Calculated properties

Ta$_6$PdPt [Pm-3] by MACE-MPA-0 (machine-learned potential) => volume 17 A^3/atom
BaSr$_2$Ga$_2$Si$_2$, (010) slab, ≈12-Å-thick layer with the outermost Ba substituted by Ca, indices in the ordered crystal's lattice basis by hybrid DFT (HSE06) => calculated VBM–CBM gap 0.0 eV
Hf2SnS4Se2 [P-3m1], Te substituting for Se, 1 in 8 by MACE-MPA-0 (machine-learned potential) (remark: doubtful: it includes the strain energy of another functional's geometry) => substitution energy 0.5 eV
Hf$_3$S$_4$Te$_2$ [C2/m], 2D sheet, layer count 2 by r²SCAN+D3(BJ) => average distance from each atom to its closest neighbor 2.595 Å, z$_{max}$ − z$_{min}$ of the atomic positions 10.41 Å, average interlayer distance d 6.585 Å
ε-Ti$_2$N [P4$_2$/mnm], (101) surface plane, film 7.7 angstroms in thickness by hybrid DFT (HSE06) => density of states within about 0.2 eV of the Fermi energy 0.522 states/eV per atom
Cs2KRhCl6 [Fm-3m], (110) surface, 11.2 Å film by DFT (PBEsol) => electron affinity (EA) 4.1 eV
MgTi$_2$C [R3m], point defect P$_\text{C}$, on 1 of 7 sublattice sites by AM05 (remark: doubtful: it includes the strain energy of another functional's geometry) => substitution energy 0.3 eV
K$_5$AuBi$_2$ [R-3m] by r²SCANh => calculated largest eigenvalue gap in the neighborhood of the Fermi level 1.147 eV, calculated HOMO-LUMO gap 1.147 eV
Ti2W3 [R-3m] by PBEsol+DMFT => maximum dynamically screened moment of a d shell in the paramagnetic state 0.179 μ_B, maximum instantaneous local moment of a d shell 1.610 μ_B, quasiparticle mass renormalisation 1.113
CuIn5Se8 [C2], neutral Se vacancy (site 3 of 4), 28-atom cell, from the pure elements by hybrid DFT (HSE06) (remark: doubtful: it includes the strain energy of another functional's geometry) => formation energy E$_f$ 1.5 eV
Sc$_3$AuIn$_2$ [P4/mmm] by DFT (PBEsol) => calculated VBM–CBM gap 0.0 eV
CoNi$_2$Sn$_4$ [R-3m] by DFT (PBEsol) => density of states within about 0.4 eV of the Fermi energy 0.557 states/eV per atom, Hill shear modulus 52.98 GPa, E$_{Hill}$ 137.8 GPa, second-order elastic constant C$_{11}$ 173.7 GPa, second-order elastic constant C$_{12}$ 95.56 GPa, second-order elastic constant C$_{13}$ 81.87 GPa